First-principles data

r2SCAN+rVV10 run on a free-standing (110) film of 8 cation layers cut from tetragonal (P42/nmc) ZrO2, indexed on a 3.6 × 3.6 × 5.2 Å cell, bare (remark: not checked against measurements; it may have no barrier to the lower form; only metastable; the k-mesh can miss a band edge) finished: two-surface average ionization energy (IE) = 7.44 eV, χ (mean of both faces) = 3.76 eV, calculated band gap (counting any surface states) = 3.68 eV
r2SCAN+rVV10 run on vacuum-separated HfO2 (-101) slab containing 8 cation layers and constructed from the monoclinic structure (space group P21/c), with 3 × (O replaced by 2 F) on each face per 35 Å² cell (remark: the same calculation in HSE06 missed its lab check; the k-mesh can miss a band edge) finished: mean bulk-based ionization potential (IP) of the top and bottom surfaces = 8.44 eV